{"compound": "NiCl6F2", "space_group": "C2/m", "method": "r2SCAN+U+rVV10", "magnetization M [μB per atom]": 0.20}
{"compound": "MnCo2PtN", "space_group": "P4/mmm", "method": "r²SCAN", "Co quadrupolar coupling constant CQ (absolute value) [MHz]": 17.7, "highest zero-field quadrupole resonance frequency of the Co nuclei [MHz]": 3.61, "principal component of the electric field gradient at the nitrogen site [×10²¹ V/m²]": 0.00}
{"compound": "Li2Tl3InI6", "space_group": "C2/m", "method": "r2SCAN+rVV10", "distance to the convex hull [meV/atom]": 44, "E_coh [eV/atom]": 2.67, "ρ [g/cm3]": 5.71, "ΔHf (incl. SOC) [eV/atom]": -0.812}
{"compound": "Rb2Li2TiSe4", "space_group": "P4_2/mcm", "method": "r2SCAN+rVV10 shifted to the HSE06 gap", "calculated excess of the optical onset over the energy gap [eV]": 0.46, "E_onset (direct absorption, α = 10/μm) [eV]": 3.32, "linear absorption coefficient (direct transitions, 589 nm) [per μm]": 0.00, "η_max of an ideal 0.5 μm thick solar cell (direct transitions only) [%]": 3.3}
{"compound": "Ti2Au2In", "space_group": "P4/mbm", "method": "r²SCAN", "minimum Ti–Au interatomic distance [Å]": 2.70, "minimum Au–In interatomic distance [Å]": 2.96}
{"compound": "Sm2OS2", "space_group": "P21/c", "method": "r²SCAN", "average Bader volume of Sm [Å³]": 16.9, "average Bader volume of O [Å³]": 13.2, "average Bader volume of S [Å³]": 28.1}
{"compound": "C12H10MnN4O10", "space_group": "C2/c", "method": "r2SCAN+rVV10", "elastic stiffness constant C11 [GPa]": 51.0, "elastic stiffness constant C12 [GPa]": 17.9, "elastic stiffness constant C13 [GPa]": 22.2, "elastic stiffness constant C22 [GPa]": 31.4, "elastic stiffness constant C23 [GPa]": 18.8, "elastic stiffness constant C33 [GPa]": 53.8}
{"compound": "CaYPt2P2", "space_group": "P-3m1", "method": "r²SCAN", "reflectance at 450 nm [%]": 30, "reflectance at 550 nm [%]": 43, "reflectance at 633 nm [%]": 51, "reflectance at 650 nm [%]": 52}
{"compound": "Cr2Ni9Ge", "space_group": "P4/mmm", "method": "r²SCAN", "resistivity × MFP, worst axis [×10⁻¹⁶ Ω m²]": 17.4, "transport spin polarisation [%]": 33}
{"compound": "ordered Sr0.5Ca0.5Zn5", "space_group": "Pmmm", "method": "r²SCAN", "E_f [eV/atom]": -0.25}
{"compound": "Si(NH3)2F4", "space_group": "P2_1/c", "method": "r2SCAN+rVV10", "elastic stiffness constant C44 [GPa]": 24.1, "elastic stiffness constant C55 [GPa]": 8.2, "elastic stiffness constant C66 [GPa]": 4.5, "elastic stiffness constant C15 [GPa]": -9.7, "elastic stiffness constant C25 [GPa]": -14.3, "elastic stiffness constant C35 [GPa]": -1.9}
{"compound": "Ti5In2Bi", "space_group": "I4/mmm", "method": "r²SCAN", "magnetization M [μB per atom]": 0.00}
{"compound": "BiP2O7", "space_group": "P2_1/c", "method": "r²SCAN", "mean atoms-in-molecules (AIM) charge on Bi [e]": 2.39, "mean atoms-in-molecules (AIM) charge on P [e]": 3.87, "mean atoms-in-molecules (AIM) charge on O [e]": -1.45}
{"compound": "Co5IrPt6", "space_group": "Immm", "method": "r²SCAN", "N(EF) [per eV per atom]": 0.57}
{"compound": "NiZn5", "space_group": "Amm2", "method": "r²SCAN", "reflectance at 450 nm [%]": 64, "reflectance at 550 nm [%]": 60, "reflectance at 633 nm [%]": 56, "reflectance at 650 nm [%]": 55}
{"compound": "Sr5V3O13", "space_group": "P63/m", "method": "r²SCAN", "average Bader volume of Sr [Å³]": 17.1, "average Bader volume of V [Å³]": 7.5, "average Bader volume of O [Å³]": 16.8}